Simulation summary

We ran rev-vdW-DF2 on CH2 adsorbed on Al/Cu-terminated η2-CuAl(001) (axes b < c < a) and found that its net Bader charge of the adsorbate is -1.34 e, its work function change upon adsorption at one adsorbate per 1.23 nm² is 0.17 eV and its highest harmonic wavenumber of the adsorbate is 2972 cm-1.

When NO adsorbed on germanium (100)-(2×1) terminated with one Cl per dimer atom (coverage 0.78 per nm², intact) is calculated with r2SCAN+rVV10 (remark: at best metastable, as a reacted form is lower in r2SCAN+rVV10), the net Bader charge of the adsorbate is -0.08 e, the vacuum level shift ΔE_vac due to adsorption is -0.03 eV and the absolute Hirshfeld spin moment of the adsorbate is 0.91 μB.

We ran r2SCAN+rVV10 on MoO2Cl2 adsorbed on (2×2)-reconstructed GaAs(100) ending in As-S pairs (coverage 0.78 per nm², intact) and found that its net Bader charge of the adsorbate is -0.33 e and its vacuum level shift ΔE_vac due to adsorption is 0.81 eV.

We ran r2SCAN+rVV10 on ZrCl4 on (111)-oriented diamond with a single hydrogen atom bonded to every surface carbon (coverage 1.14 per nm², intact) and found that its net Bader charge of the adsorbate is -0.02 e and its vacuum level shift ΔE_vac due to adsorption is 0.04 eV.

We ran r2SCAN+rVV10 on CH4 adsorbed on zb-ZnS(110) with one H2S per top-layer Zn, 1/3 dissociated into SH and H (coverage 0.82 per nm², intact) and found that its net Bader charge of the adsorbate is 0.00 e and its vacuum level shift ΔE_vac due to adsorption is -0.07 eV.

We ran rev-vdW-DF2 on CH3 adsorbed on the (0001) surface of ruthenium precovered with 1.3 hfac per nm² (1.59 nm² cell, hfac: hexafluoroacetylacetonate) and found that its net Bader charge of the adsorbate is -0.24 e, its change in work function due to adsorption is -0.09 eV and its highest harmonic wavenumber of the adsorbate is 2783 cm-1.

We ran rev-vdW-DF2 on TiF4(ads) on Al3Ti(110) (Al-term., 3.6 CH3CH(CH2)CH3/nm² preadsorbed) (1.4 nm² cell) and found that its net Bader charge of the adsorbate is -2.04 e, its change in work function due to adsorption is 0.13 eV and its highest harmonic wavenumber of the adsorbate is 514 cm-1.

When CH2CH2I(ads) on CH2CHCHCH2-precovered Mo(110) with a CH2CHCHCH2 areal density of 1.8 × 10^14 cm⁻² (1.12 nm² cell) is calculated with rev-vdW-DF2 (remark: an adsorbed state may be short-lived; the layer has a lower arrangement that the search missed), the net Bader charge of the adsorbate is -0.62 e, the change in work function due to adsorption is -0.32 eV and the highest harmonic wavenumber of the adsorbate is 3048 cm-1.

When Al-terminated Ni2Al3(10-11) slab carrying adsorbed Ni(CH3NC(CH3)NCH2) is calculated with rev-vdW-DF2, the net Bader charge of the adsorbate is -3.12 e, the work function change upon adsorption at one adsorbate per 1.21 nm² is -0.54 eV and the highest harmonic wavenumber of the adsorbate is 3049 cm-1.

When C2H4 on GaN(0001) terminated by a 3:1 mix of NH2 and NH3 on the top Ga atoms (coverage 0.95 per nm², intact) is calculated with r2SCAN+rVV10 (remark: the slab has an unscreened polarization field), the net Bader charge of the adsorbate is 0.01 e and the vacuum level shift ΔE_vac due to adsorption is -0.07 eV.

When CH3 adsorbed on Ta-precovered (17.9 nm⁻²) Al-terminated Al3Ta(110) (1.4 nm² cell) is calculated with rev-vdW-DF2, the net Bader charge of the adsorbate is -0.57 e, the change in work function due to adsorption is -0.08 eV and the highest harmonic wavenumber of the adsorbate is 2969 cm-1.

When SiMe4 adsorbed on hydroxylated β-Ga2O3(010), with 5.8 terminal OH and 5.8 bridging OH per nm² (coverage 0.73 per nm², intact) is calculated with r2SCAN+rVV10, the net Bader charge of the adsorbate is 0.02 e and the vacuum level shift ΔE_vac due to adsorption is -0.07 eV.

When CHOH on Al-terminated ZrAl3(110) with the ZrAl₃-type (D0₂₃) structure is calculated with rev-vdW-DF2, the net Bader charge of the adsorbate is -1.29 e, the work function change upon adsorption at one adsorbate per 1.47 nm² is 0.34 eV and the highest harmonic wavenumber of the adsorbate is 3552 cm-1.

When OH adsorbed on fluorinated wurtzite ZnO(0001), with 5.6 bridging F per nm² (coverage 0.92 per nm², intact) is calculated with r2SCAN+rVV10 (remark: the program warned about an electronic state; a self-trapped state could be lower; the gap nearly closes, so it's sensitive to the cell and method; the slab has an unscreened polarization field), the net Bader charge of the adsorbate is -0.65 e, the vacuum level shift ΔE_vac due to adsorption is -0.02 eV and the absolute Hirshfeld spin moment of the adsorbate is 0.01 μB.

When SnCl4(ads) on bare monoclinic-phase HfO2(-111) (coverage 0.76 per nm², intact) is calculated with r2SCAN+rVV10, the net Bader charge of the adsorbate is -0.15 e and the vacuum level shift ΔE_vac due to adsorption is 0.31 eV.

When CH2OH adsorbed on a (111) rhodium surface already carrying 1.3 acetylacetonate groups per square nanometer (1.57 nm² cell, acac: acetylacetonate) is calculated with rev-vdW-DF2, the net Bader charge of the adsorbate is -0.07 e, the change in work function due to adsorption is -0.20 eV and the highest harmonic wavenumber of the adsorbate is 3464 cm-1.

We ran rev-vdW-DF2 on RhF6* on Si-terminated RhSi(011) (MnP prototype, b < a < c) at a preadsorbed I coverage of 7.6 nm⁻² (1.58 nm² cell) (remark: the layer rearranges into a higher form than its reference, and a lower one may exist) and found that its net Bader charge of the adsorbate is -2.36 e, its change in work function due to adsorption is 1.00 eV and its highest harmonic wavenumber of the adsorbate is 592 cm-1.

When SiF2CH3 adsorbed on Pt(111) is calculated with rev-vdW-DF2, the net Bader charge of the adsorbate is 0.54 e, the work function change upon adsorption at one adsorbate per 1.29 nm² is -0.05 eV and the highest harmonic wavenumber of the adsorbate is 3029 cm-1.

When SiH3(NiPr2) on the bare (0001) facet of hexagonal La2O3 (coverage 0.83 per nm², intact) is calculated with r2SCAN+rVV10, the net Bader charge of the adsorbate is 0.05 e and the vacuum level shift ΔE_vac due to adsorption is 0.18 eV.

We ran rev-vdW-DF2 on atomic I adsorbed on Si-terminated NbSi2(10-12) precovered with 16.9 Nb per nm² (1.53 nm² cell) (remark: the surface itself rearranges; the layer rearranges into a lower form than its reference; the layer is metastable) and found that its net Bader charge of the adsorbate is -0.57 e, its change in work function due to adsorption is 0.09 eV and its highest harmonic wavenumber of the adsorbate is 107 cm-1.

We ran r2SCAN+rVV10 on BCl3 adsorbed on the bare (111) facet of Ag (coverage 0.87 per nm², intact) and found that its net Bader charge of the adsorbate is -0.04 e and its adsorbate-induced work function change is -0.28 eV.

We ran r2SCAN+rVV10 on OH adsorbed on hydroxylated α-Al2O3(0001), with 5.1 terminal OH and 5.1 bridging OH per nm² (coverage 0.73 per nm², intact) (remark: the gap nearly closes, so it's sensitive to the cell and method; at best metastable, as a reacted form is lower in r2SCAN+rVV10; a bond of the surface opens) and found that its net Bader charge of the adsorbate is -0.84 e, its vacuum level shift ΔE_vac due to adsorption is -0.39 eV and its absolute Hirshfeld spin moment of the adsorbate is 0.00 μB.

We ran rev-vdW-DF2 on O-precovered Ir(211) (9.1 O per nm²) with adsorbed H2O (1.09 nm² cell) (remark: the layer has a lower arrangement that the search missed; the search may have missed a lower arrangement of the layer) and found that its net Bader charge of the adsorbate is 0.13 e, its change in work function due to adsorption is -0.39 eV and its highest harmonic wavenumber of the adsorbate is 3627 cm-1.

We ran r2SCAN+rVV10 on clean In0.5Ga0.5As(110) with adsorbed N2O (coverage 0.69 per nm², intact) (remark: the alloy is an ordered stand-in) and found that its net Bader charge of the adsorbate is -0.03 e and its vacuum level shift ΔE_vac due to adsorption is -0.18 eV.

When acetylacetone (enol) adsorbed on AlN(0001), with OH on three in four of the top Al atoms and H2O on the rest (coverage 1.00 per nm², intact) is calculated with r2SCAN+rVV10 (remark: the slab has an unscreened polarization field; the surface is metastable, as it has a lower form), the net Bader charge of the adsorbate is 0.01 e and the vacuum level shift ΔE_vac due to adsorption is -0.42 eV.

When SiH3SiH2 adsorbed on Ru/Si-terminated CsCl-type RuSi(110) precovered with 13.4 O per nm² (0.97 nm² cell) is calculated with rev-vdW-DF2 (remark: the surface itself rearranges; the layer rearranges into a higher form than its reference, and a lower one may exist; the layer has a lower arrangement that the search missed; may include a further rebuilding of the surface), the net Bader charge of the adsorbate is 0.25 e, the change in work function due to adsorption is 0.08 eV and the highest harmonic wavenumber of the adsorbate is 2191 cm-1.

When CH4/α-cristobalite SiO2(101) with 4.9 Si–H nm⁻² (coverage 0.61 per nm², intact) is calculated with r2SCAN+rVV10, the net Bader charge of the adsorbate is 0.00 e and the vacuum level shift ΔE_vac due to adsorption is -0.01 eV.

We ran rev-vdW-DF2 on Ni(cyclo[CCHCHCHCH])(NO) adsorbed on Ni-terminated δ-Ni2Si(100) (axes b < a < c) precovered with 15.3 Si per nm² (1.05 nm² cell) (remark: the surface itself rearranges; an adsorbed state may be short-lived) and found that its net Bader charge of the adsorbate is -2.80 e, its change in work function due to adsorption is -0.43 eV and its highest harmonic wavenumber of the adsorbate is 3151 cm-1.

We ran rev-vdW-DF2 on AlH(N(CH3)2) adsorbed on Al/Cu-terminated θ-CuAl2(101) and found that its net Bader charge of the adsorbate is 0.08 e, its work function change upon adsorption at one adsorbate per 1.41 nm² is -0.42 eV and its highest harmonic wavenumber of the adsorbate is 2998 cm-1.

We ran rev-vdW-DF2 on Al(CH3)2 adsorbed on Al/Rh-terminated RhAl(110) precovered with 5.9 Cl per nm² (1.01 nm² cell) and found that its net Bader charge of the adsorbate is 1.03 e, its change in work function due to adsorption is -0.33 eV and its highest harmonic wavenumber of the adsorbate is 3062 cm-1.

When HBr on the fluorinated (111) surface of bixbyite In2O3 carrying 10.1 F atoms per nm² (coverage 0.56 per nm², intact) is calculated with r2SCAN+rVV10 (remark: one of several forms of this termination; at best metastable, as a reacted form is lower in r2SCAN+rVV10), the net Bader charge of the adsorbate is 0.12 e and the vacuum level shift ΔE_vac due to adsorption is -0.27 eV.

We ran rev-vdW-DF2 on AlCl3 on Al/Sc-terminated Al3Sc(111) with 7.7 preadsorbed Br atoms/nm² (1.16 nm² cell) and found that its net Bader charge of the adsorbate is -0.03 e, its change in work function due to adsorption is 0.91 eV and its highest harmonic wavenumber of the adsorbate is 556 cm-1.